DFT results

Crystal; Symmetry; System; Functional; Remark; Highest zone-center phonon [cm⁻¹]
Ti5Cu; Cmmm; in the unit cell of V5Cu; DFT (r2SCAN); without LO-TO splitting; 324